Relaxed structures from a DFT study of Na on Cd's site at the perfect screw dislocation in CdTe (F-43m)

They can include metastable forms and reference structures, such as a clean host or a free molecule. Learned potentials proposed many of the starting structures, and made any amorphous part.

The defect in the dipole's cell (Cd287NaTe288), relaxed in r2SCAN:
576
Lattice="24.4714 -22.6404 2.3182 23.7863 22.6404 -2.3204 0 0 18.5481" pbc="T T T"
Cd 33.033 11.839 -0.921
Cd 16.935 11.736 -0.833
Te 16.933 14.569 -0.773
Te 27.667 7.099 -0.671
Te 22.301 10.818 -0.662
Te 30.344 10.919 -0.749
Cd 22.298 7.978 -0.648
Cd 24.972 11.784 -0.633
Te 24.962 14.621 -0.487
Cd 19.597 15.521 -0.538
Cd 27.63 15.591 -0.537
Te 27.575 18.423 -0.252
Te 19.542 18.345 -0.233
Cd 22.199 19.322 -0.174
Te 2.281 -0.468 0.216
Cd 45.152 0.427 0.313
Cd 4.936 0.511 0.275
Cd 30.592 -3.213 0.368
Te 42.495 -0.557 0.439
Cd 14.459 -3.311 0.489
Te 10.3 -0.443 0.508
Te 4.897 3.337 0.547
Te 36.081 -4.162 0.615
Cd 37.125 0.361 0.809
Cd 39.743 4.191 0.77
Cd 7.561 4.291 0.752
Te 7.563 7.125 0.808
Cd 36.055 -6.987 0.939
Te 37.089 3.225 1.01
Te 39.739 7.035 0.963
Cd 10.247 8.029 1.087
Cd 12.914 11.81 1.149
Cd 34.376 8.03 1.226
Te 12.942 3.245 1.296
Cd 11.918 -6.971 1.398
Cd 12.921 0.408 1.406
Te 15.604 7.022 1.351
Te 34.369 10.878 1.374
Cd 15.625 4.181 1.542
Cd 31.685 4.34 1.541
Te 31.677 7.171 1.47
Te 18.281 10.795 1.495
Te 9.245 -7.957 1.595
Cd 18.282 7.958 1.555
Cd 28.995 11.827 1.593
Te 11.934 -4.134 1.72
Te 34.564 -0.428 1.66
Te 20.988 3.253 1.744
Te 23.652 7.057 1.673
Cd 26.326 8.021 1.656
Te 26.324 10.862 1.678
Cd 20.954 11.748 1.655
Cd 38.589 -3.279 1.848
Te 29.028 3.32 1.758
Cd 23.66 4.219 1.812
Te 20.944 14.583 1.777
Te 28.99 14.667 1.763
Cd 23.61 15.551 1.843
Te 18.351 -0.563 1.868
Cd 6.452 -3.238 1.967
Cd 21.013 0.419 2.001
Te 26.39 -0.471 2.096
Cd 29.069 0.483 2.119
Te 23.553 18.38 2.126
Cd 26.213 19.358 2.091
Te 23.895 -4.259 2.507
Cd 18.53 -3.348 2.534
Cd 26.562 -3.278 2.556
Te 46.527 -0.508 2.6
Te 6.283 -0.447 2.576
Cd 0.927 0.472 2.555
Te 31.952 -4.157 2.728
Cd 34.585 -3.104 2.744
Cd 24 -18.412 2.828
Cd 23.954 -7.086 2.791
Te 15.874 -4.298 2.815
Cd 41.088 0.363 2.808
Cd 8.929 0.532 2.83
Te 21.335 -19.381 2.892
Te 21.288 -8.054 2.861
Te 29.344 -7.966 2.873
Te 23.997 -15.576 2.962
Cd 26.666 -14.608 2.974
Te 26.673 -11.771 2.953
Cd 21.298 -10.89 2.982
Cd 29.344 -10.802 3.037
Cd 32.021 -6.995 3.023
Cd 18.628 -14.676 3.082
Te 18.627 -11.837 3.146
Cd 15.923 -7.12 3.11
Te 38.453 -0.642 3.093
Te 41.088 3.212 3.059
Te 8.918 3.356 3.081
Te 34.709 -11.771 3.258
Te 37.388 -7.995 3.297
Cd 35.685 4.235 3.337
Cd 38.405 8.015 3.306
Te 11.588 7.058 3.43
Cd 13.256 -10.818 3.497
Te 35.736 7.084 3.512
Te 14.254 10.833 3.494
Cd 11.592 4.215 3.58
Cd 14.265 7.993 3.647
Te 13.254 -7.975 3.674
Cd 33.032 11.838 3.718
Te 33.038 3.423 3.79
Cd 30.349 8.062 3.827
Cd 16.934 11.737 3.803
Cd 40.053 -7.12 3.854
Cd 7.883 -7.031 3.941
Te 14.308 -0.659 3.853
Te 16.957 3.207 3.887
Te 19.626 7.015 3.886
Te 30.349 10.906 3.897
Te 16.93 14.57 3.864
Cd 19.628 4.175 4.044
Te 27.676 7.096 3.969
Cd 22.299 7.978 3.986
Te 22.302 10.817 3.974
Cd 24.973 11.784 4.003
Te 40.009 -4.304 4.146
Cd 16.953 0.358 4.14
Na 33.143 0.482 4.13
Te 25.015 3.294 4.138
Cd 27.694 4.252 4.078
Te 24.963 14.621 4.15
Cd 19.595 15.517 4.099
Cd 27.631 15.591 4.1
Te 7.818 -4.19 4.247
Cd 10.464 -3.183 4.17
Te 22.38 -0.511 4.348
Cd 42.658 -3.348 4.42
Te 30.352 -0.459 4.442
Cd 25.048 0.461 4.4
Te 19.544 18.342 4.404
Te 27.575 18.422 4.385
Cd 22.2 19.321 4.463
Cd 22.541 -3.32 4.807
Te 19.881 -4.296 4.867
Te 27.906 -4.244 4.893
Te 2.281 -0.47 4.854
Cd 45.16 0.427 4.947
Cd 4.937 0.51 4.912
Cd 30.558 -3.205 5.014
Te 25.356 -19.339 5.136
Te 25.296 -8.028 5.121
Cd 14.459 -3.311 5.128
Te 42.507 -0.561 5.071
Te 10.3 -0.442 5.144
Cd 19.967 -18.462 5.23
Cd 28.02 -18.369 5.187
Cd 19.943 -7.12 5.178
Cd 27.965 -7.064 5.174
Te 36.057 -4.142 5.238
Te 4.897 3.336 5.184
Te 28.017 -15.534 5.296
Cd 22.637 -14.661 5.287
Te 22.641 -11.824 5.3
Cd 25.311 -10.861 5.266
Te 19.968 -15.622 5.389
Cd 30.687 -14.576 5.433
Te 30.694 -11.739 5.37
Te 17.275 -8.061 5.421
Te 33.375 -7.955 5.364
Cd 39.726 4.163 5.401
Cd 7.561 4.291 5.389
Te 7.563 7.125 5.446
Cd 17.283 -10.896 5.477
Cd 33.373 -10.794 5.553
Cd 36.048 -6.963 5.564
Cd 36.983 0.391 5.593
Te 37.043 3.233 5.627
Te 39.727 7.013 5.6
Cd 10.247 8.03 5.723
Te 14.602 -11.785 5.789
Cd 12.912 11.819 5.782
Te 12.942 3.246 5.933
Cd 34.374 8.022 5.852
Cd 11.918 -6.971 6.037
Cd 12.921 0.409 6.044
Te 15.604 7.022 5.989
Te 34.368 10.87 6.013
Cd 31.715 4.292 6.113
Te 31.686 7.138 6.138
Te 18.281 10.795 6.132
Te 9.245 -7.957 6.234
Cd 15.625 4.181 6.178
Cd 18.282 7.957 6.19
Cd 28.995 11.827 6.229
Te 23.651 7.057 6.309
Cd 26.326 8.02 6.287
Te 26.324 10.861 6.315
Cd 20.954 11.747 6.29
Te 11.933 -4.133 6.359
Te 20.988 3.253 6.381
Te 29.037 3.332 6.403
Cd 23.66 4.218 6.443
Te 20.945 14.582 6.413
Te 28.989 14.666 6.401
Cd 38.565 -3.314 6.459
Te 18.35 -0.564 6.505
Cd 23.611 15.551 6.479
Cd 6.453 -3.239 6.604
Te 34.468 -0.58 6.589
Cd 21.012 0.42 6.637
Cd 29.017 0.491 6.688
Cd 26.215 19.358 6.728
Te 26.358 -0.477 6.763
Te 23.554 18.379 6.762
Te 23.886 -4.265 7.146
Cd 18.529 -3.35 7.172
Cd 26.553 -3.288 7.179
Te 46.526 -0.509 7.239
Te 6.284 -0.447 7.213
Cd 0.926 0.471 7.193
Te 31.975 -4.195 7.346
Cd 23.95 -7.092 7.43
Cd 41.111 0.364 7.434
Te 21.334 -19.382 7.529
Cd 23.999 -18.414 7.466
Te 21.284 -8.061 7.5
Te 29.331 -7.984 7.51
Te 15.874 -4.299 7.453
Cd 34.667 -3.233 7.525
Cd 8.93 0.532 7.468
Te 23.993 -15.579 7.6
Cd 26.663 -14.614 7.613
Te 26.666 -11.778 7.591
Cd 21.292 -10.897 7.621
Cd 18.615 -14.688 7.721
Cd 29.338 -10.817 7.676
Cd 15.922 -7.122 7.748
Cd 32.004 -7.017 7.654
Te 38.481 -0.659 7.724
Te 41.083 3.211 7.693
Te 8.918 3.356 7.718
Te 18.622 -11.848 7.785
Te 34.709 -11.77 7.895
Te 37.382 -7.984 7.929
Cd 38.385 7.988 7.939
Cd 35.702 4.198 7.985
Cd 13.254 -10.82 8.136
Te 35.711 7.047 8.149
Te 11.588 7.059 8.067
Te 14.252 10.837 8.129
Cd 11.592 4.216 8.217
Te 13.253 -7.978 8.313
Cd 14.264 7.997 8.282
Cd 16.933 11.736 8.439
Cd 33.032 11.836 8.354
Cd 40.049 -7.119 8.492
Te 14.307 -0.659 8.49
Te 16.957 3.207 8.524
Te 33.027 3.339 8.462
Te 19.625 7.016 8.523
Cd 30.341 8.067 8.464
Te 30.347 10.906 8.536
Te 16.932 14.57 8.497
Cd 7.882 -7.032 8.579
Te 27.669 7.104 8.609
Cd 22.297 7.979 8.62
Te 22.3 10.818 8.611
Cd 24.971 11.784 8.639
Cd 19.627 4.175 8.68
Cd 27.684 4.264 8.705
Cd 19.598 15.519 8.734
Cd 27.63 15.591 8.737
Te 40.006 -4.299 8.771
Cd 10.463 -3.184 8.807
Cd 16.952 0.358 8.777
Cd 33.065 0.512 8.771
Te 25.01 3.299 8.776
Te 24.961 14.621 8.787
Te 7.817 -4.19 8.886
Te 22.366 -0.514 8.993
Te 30.402 -0.444 9.03
Te 19.544 18.344 9.037
Te 27.574 18.422 9.023
Cd 42.658 -3.345 9.051
Cd 25.023 0.47 9.057
Cd 22.201 19.322 9.098
Cd 22.538 -3.324 9.446
Te 19.878 -4.301 9.506
Te 27.924 -4.216 9.523
Te 2.283 -0.47 9.49
Cd 4.939 0.51 9.549
Cd 30.597 -3.235 9.61
Cd 45.157 0.427 9.586
Te 42.503 -0.56 9.713
Te 25.355 -19.341 9.773
Cd 28.019 -18.371 9.825
Te 25.306 -8.016 9.759
Cd 19.937 -7.126 9.815
Cd 27.975 -7.043 9.807
Cd 14.458 -3.312 9.765
Te 10.299 -0.443 9.782
Te 4.898 3.336 9.821
Cd 19.963 -18.46 9.864
Te 28.015 -15.537 9.934
Cd 22.637 -14.658 9.924
Te 22.644 -11.82 9.938
Cd 25.314 -10.851 9.903
Te 36.082 -4.178 9.943
Te 19.968 -15.621 10.026
Te 30.692 -11.744 10.009
Te 33.369 -7.965 10
Cd 39.739 4.175 10.039
Cd 7.562 4.29 10.027
Cd 30.687 -14.58 10.072
Cd 17.272 -10.908 10.113
Te 17.271 -8.072 10.058
Cd 37.05 0.389 10.142
Te 7.564 7.124 10.085
Cd 33.372 -10.802 10.192
Cd 36.05 -7.009 10.223
Te 39.727 7.019 10.236
Te 37.061 3.231 10.272
Te 14.592 -11.808 10.424
Cd 10.248 8.028 10.362
Cd 12.915 11.808 10.427
Cd 34.374 8.017 10.491
Te 12.941 3.246 10.57
Te 15.602 7.023 10.624
Te 34.366 10.863 10.649
Cd 11.917 -6.973 10.674
Cd 12.919 0.409 10.68
Cd 15.624 4.182 10.814
Cd 31.691 4.277 10.794
Te 31.688 7.117 10.764
Cd 18.28 7.96 10.827
Te 18.28 10.797 10.768
Te 9.245 -7.96 10.871
Te 23.646 7.061 10.947
Cd 26.318 8.025 10.928
Cd 20.952 11.749 10.927
Cd 28.993 11.829 10.867
Te 11.933 -4.135 10.996
Te 20.985 3.253 11.018
Te 29.021 3.332 11.036
Te 26.321 10.864 10.953
Te 28.988 14.667 11.038
Cd 38.614 -3.313 11.107
Te 18.346 -0.566 11.145
Te 34.44 -0.449 11.108
Cd 23.655 4.224 11.081
Te 20.944 14.584 11.05
Cd 23.609 15.552 11.116
Cd 6.452 -3.239 11.242
Cd 21.004 0.421 11.283
Cd 29.063 0.503 11.328
Te 26.4 -0.47 11.384
Te 23.551 18.381 11.4
Cd 26.212 19.361 11.365
Te 23.896 -4.259 11.782
Cd 18.527 -3.352 11.81
Cd 26.563 -3.283 11.817
Cd 0.931 0.474 11.828
Te 46.532 -0.508 11.872
Te 6.283 -0.448 11.852
Te 31.947 -4.185 11.988
Cd 23.997 -18.412 12.101
Te 21.288 -8.057 12.137
Te 29.335 -7.972 12.145
Cd 23.954 -7.087 12.066
Te 15.873 -4.303 12.09
Cd 34.592 -3.17 12.097
Cd 41.091 0.366 12.069
Cd 8.929 0.531 12.106
Te 21.331 -19.382 12.163
Te 23.994 -15.577 12.236
Cd 26.663 -14.61 12.249
Te 26.668 -11.773 12.228
Cd 21.293 -10.893 12.258
Cd 29.339 -10.807 12.312
Cd 32.015 -7.02 12.292
Te 38.452 -0.656 12.344
Te 41.086 3.213 12.331
Cd 18.616 -14.684 12.357
Te 18.622 -11.844 12.421
Cd 15.92 -7.126 12.384
Te 8.918 3.355 12.356
Te 34.71 -11.772 12.535
Te 37.389 -7.995 12.583
Cd 35.717 4.205 12.629
Cd 38.389 7.992 12.58
Te 11.588 7.058 12.706
Cd 13.253 -10.828 12.77
Te 35.714 7.052 12.788
Te 14.257 10.83 12.77
Te 13.252 -7.985 12.948
Cd 11.592 4.215 12.856
Cd 14.267 7.991 12.922
Cd 33.031 11.831 12.991
Cd 40.058 -7.128 13.129
Te 14.304 -0.662 13.126
Te 33.037 3.356 13.115
Cd 30.343 8.056 13.093
Cd 16.936 11.737 13.079
Te 16.932 14.571 13.142
Cd 7.882 -7.033 13.217
Te 16.954 3.206 13.16
Te 19.622 7.017 13.159
Te 27.669 7.101 13.243
Te 22.298 10.821 13.248
Te 30.347 10.897 13.168
Cd 19.624 4.177 13.317
Cd 22.293 7.982 13.259
Cd 24.969 11.786 13.277
Te 40.019 -4.307 13.419
Cd 10.463 -3.185 13.444
Cd 16.947 0.358 13.415
Cd 33.057 0.534 13.395
Te 25.007 3.297 13.41
Cd 27.677 4.264 13.353
Te 24.961 14.623 13.424
Cd 19.598 15.519 13.374
Cd 27.628 15.596 13.372
Te 7.817 -4.192 13.522
Te 22.385 -0.509 13.624
Cd 42.671 -3.348 13.692
Te 30.407 -0.44 13.672
Cd 25.05 0.467 13.683
Te 19.544 18.344 13.682
Te 27.574 18.426 13.658
Cd 22.2 19.324 13.738
Te 19.883 -4.298 14.142
Cd 22.543 -3.319 14.082
Te 2.28 -0.467 14.129
Te 27.923 -4.212 14.165
Cd 45.164 0.43 14.216
Cd 4.936 0.511 14.187
Cd 30.591 -3.229 14.274
Te 42.509 -0.558 14.332
Te 25.356 -19.337 14.408
Te 25.309 -8.013 14.396
Cd 27.979 -7.042 14.447
Cd 14.457 -3.314 14.401
Te 10.298 -0.445 14.42
Cd 19.967 -18.46 14.501
Cd 28.021 -18.367 14.46
Cd 25.315 -10.849 14.54
Cd 19.94 -7.123 14.452
Te 36.069 -4.135 14.539
Te 4.898 3.338 14.458
Te 28.018 -15.532 14.569
Cd 22.637 -14.656 14.56
Te 22.645 -11.817 14.574
Te 30.695 -11.735 14.644
Te 33.375 -7.952 14.64
Te 19.967 -15.62 14.662
Cd 30.688 -14.573 14.708
Te 17.273 -8.068 14.695
Cd 39.75 4.182 14.68
Cd 7.562 4.293 14.663
Te 7.564 7.127 14.72
Cd 17.274 -10.905 14.75
Cd 33.375 -10.794 14.83
Cd 36.047 -6.966 14.849
Cd 37.046 0.415 14.784
Te 37.069 3.25 14.918
Te 39.731 7.026 14.876
Cd 10.248 8.031 14.999
Te 14.593 -11.804 15.061
Cd 34.377 8.017 15.136
Cd 12.915 11.814 15.058
Te 12.942 3.244 15.208
Cd 11.916 -6.976 15.309
Cd 12.919 0.407 15.317
Te 15.604 7.02 15.264
Te 34.367 10.864 15.286
Te 31.687 7.126 15.399
Te 18.282 10.795 15.407
Te 9.244 -7.964 15.507
Cd 15.625 4.179 15.453
Cd 31.691 4.288 15.452
Cd 18.282 7.958 15.467
Cd 28.99 11.834 15.494
Te 11.932 -4.138 15.632
Te 23.644 7.06 15.582
Cd 26.317 8.023 15.565
Te 26.321 10.863 15.588
Cd 20.954 11.748 15.567
Cd 38.607 -3.322 15.741
Te 34.442 -0.448 15.689
Te 20.983 3.253 15.653
Te 29.022 3.336 15.676
Cd 23.653 4.223 15.717
Te 20.945 14.583 15.689
Te 28.987 14.671 15.671
Te 18.349 -0.565 15.778
Cd 23.61 15.552 15.754
Cd 6.452 -3.237 15.878
Cd 21.009 0.42 15.91
Te 26.407 -0.468 16.019
Cd 29.071 0.51 15.986
Te 23.553 18.381 16.038
Cd 26.213 19.359 16.003
Te 23.897 -4.257 16.419
Cd 18.529 -3.35 16.445
Cd 26.562 -3.279 16.462
Te 46.523 -0.506 16.513
Te 6.283 -0.446 16.488
Cd 0.924 0.473 16.468
Te 31.961 -4.169 16.633
Cd 24.002 -18.41 16.737
Cd 23.957 -7.084 16.704
Te 15.874 -4.301 16.726
Cd 34.617 -3.166 16.744
Cd 41.134 0.38 16.697
Cd 8.928 0.533 16.743
Te 21.337 -19.379 16.799
Te 21.291 -8.054 16.774
Te 29.34 -7.965 16.784
Te 23.997 -15.574 16.871
Cd 26.666 -14.606 16.885
Te 26.672 -11.769 16.864
Cd 21.296 -10.89 16.895
Cd 29.343 -10.802 16.948
Cd 32.017 -7.007 16.932
Te 38.497 -0.651 16.939
Cd 18.62 -14.679 16.995
Cd 15.921 -7.124 17.02
Te 41.096 3.223 16.971
Te 8.918 3.357 16.992
Te 18.625 -11.84 17.058
Te 34.71 -11.767 17.172
Te 37.387 -7.988 17.204
Cd 38.388 7.997 17.22
Cd 35.723 4.201 17.293
Te 11.588 7.058 17.341
Cd 13.253 -10.825 17.407
Te 35.716 7.053 17.43
Te 14.254 10.834 17.404
Cd 11.592 4.216 17.492
Te 13.252 -7.982 17.585
Cd 14.265 7.994 17.558
Cd 30.329 8.083 17.715
Cd 40.051 -7.117 17.771
Te 14.308 -0.659 17.763
Te 16.957 3.206 17.798
Te 33.038 3.364 17.755
Te 19.626 7.015 17.798
Cd 7.882 -7.032 17.851
Cd 33.076 0.534 18.013
Te 25.003 3.297 18.044
Cd 19.628 4.175 17.956
Cd 27.676 4.258 18.002
Te 40.003 -4.298 18.068
Cd 10.463 -3.184 18.08
Cd 16.953 0.358 18.051
Te 7.817 -4.19 18.158
Cd 42.656 -3.343 18.33
Te 22.377 -0.512 18.256
Te 30.417 -0.424 18.322
Cd 25.039 0.467 18.312
Cd 22.542 -3.32 18.72
Te 19.882 -4.297 18.778
Te 27.926 -4.208 18.805
Te 25.355 -19.338 19.046
Te 25.313 -8.011 19.033
Cd 19.976 -18.454 19.138
Cd 28.02 -18.368 19.098
Cd 19.94 -7.122 19.088
Cd 27.982 -7.036 19.087
Te 28.017 -15.533 19.206
Cd 22.644 -14.653 19.196
Te 22.65 -11.814 19.21
Cd 25.319 -10.846 19.178
Te 19.975 -15.615 19.297
Cd 30.688 -14.574 19.344
Te 30.694 -11.737 19.281
Te 17.273 -8.066 19.331
Te 33.374 -7.951 19.278
Cd 17.275 -10.902 19.387
Cd 33.373 -10.792 19.467
Te 14.594 -11.799 19.698
